DFT results

Within HSE, the (11-20) surface of CsNiCl3-type RbCoCl3 (13.8 Å thick film) is found to have a net spin moment of 0.60 μB/atom.